Calculated properties

| Formula | System | Functional | Remark | Standard Gibbs energy change at 25 °C [kJ/mol] |
|---|---|---|---|---|
| aqueous conversion of [Zn(C7H3NO4)(H2O)4] (octahedral, singlet, ligand bound by 1 carboxyl O and 1 ring N) to [Zn(C7H3NO4)(H2O)3] (trigonal bipyramidal, singlet, ligand bound by 1 carboxyl O and 1 ring N) | balanced by liquid water; ligand, in any protonation state: dipicolinate | r²SCAN-D4/SMD//B3LYP-D4 with no outer waters | not checked against measurements | 1.2 |
| the aqueous conversion of [Zn(C6H18N4)(H2O)2]²⁺ (distorted octahedral, singlet, ligand bound by 4 amine N) to [Zn(C6H18N4)(H2O)]²⁺ (trigonal bipyramidal, singlet, ligand bound by 4 amine N) | balanced by liquid water; ligand, in any protonation state: triethylenetetramine | PBE0-D3(BJ)/SMD//B3LYP-D4 with no outer waters | not checked against measurements | -12.6 |